MoPt2 [Immm], -1.5% uniaxial strain along [100]
functional: BEEF-vdW
density of states within about 0.2 eV of the Fermi level: 0.667 states/eV per atom
mean Fermi velocity: 4.918 10⁵ m/s
energy relative to the unstrained cell: 3.640 meV/atom
uniaxial stress, positive in tension: -5.211 GPa

TiNiIrAl [F-43m], at 8 GPa
functional: LDA (VWN)
computed band gap: 0.0 eV

Cs3Rb5S4 [Pm]
functional: DFT-HSE06
remark: without LO-TO splitting
highest zone-center phonon frequency: 182 cm-1

cubic potassium metatantalate [Pm-3m], +2% axial strain along [111] at fixed cross-section
functional: DFT-PBEsol
lowest optical phonon at the zone centre (negative if imaginary): -84.00 cm⁻¹

In4N3Sb [Pm]
functional: DFT-PBEsol
density of states within about 0.2 eV of the Fermi level: 0.177 states/eV per atom

orthorhombic C2A [Fmmm]
functional: DFT-HSE06
formation energy: -3.1 eV/atom
observed: Ca2Al2O5 (amorphous): formation enthalpy = -695 kcal/mol, or -3.35 eV/atom (298 K, glass)

alpha-ditantalum carbide [P-3m1], [11-20]–[1-100] shear strain: +1.2%
functional: DFT-HSE06
remark: doubtful
mean Fermi velocity: 4.656 10⁵ m/s

orthorhombic VWAuPt [Pmmm]
functional: PBEsol+DMFT
largest lasting moment of a d shell in the paramagnet: 0.321 μB
largest instantaneous moment of a d shell: 1.882 μB
mass enhancement of the quasiparticles: 1.161

orthorhombic Ta3Ag2 [Fmmm]
functional: PET-OMat-S (machine-learned potential)
volume: 18 Å³/atom

ScFeCo2C [P4/mmm]
functional: DFT-HSE06
remark: doubtful
volume: 12 Å³/atom

tetragonal ZnRh2Pt [I4/mmm]
functional: DFT-PBEsol
phonon-limited resistivity at 300 K: 47 μΩ cm

orthorhombic NiCu3 [Pmmm]
functional: EAM (force field)
energy relative to the I4/mmm structure: 6.50 meV/atom

cubic TaMoNiAl [F-43m]
functional: DFT-r2SCAN
density of states within about 0.2 eV of the Fermi level: 0.328 states/eV per atom
mean Fermi velocity: 2.170 10⁵ m/s

monoclinic YAgSe2 [P2/m], same cell size and shape as YAgS2
functional: DFT-r2SCAN
remark: without LO-TO splitting
highest zone-center phonon frequency: 251 cm-1

tetragonal Cu2CoSiSe4 [I-42m]
functional: DFT-HSE06
largest spin moment on one atom: 2.459 μB

Y2ScGaN4 [R3m]
functional: DFT-PBEsol
lowest optical phonon at the zone centre (negative if imaginary): 77.87 cm⁻¹
mean electronic relative permittivity: 10.67
mean lattice thermal conductivity at 300 K: 3.567 W/(m K)
lattice thermal conductivity across the c axis at 300 K: 4.279 W/(m K)
mean lattice thermal conductivity at 300 K with a single isotope of each element: 3.570 W/(m K)
long-wavelength refractive index (mean over directions): 3.266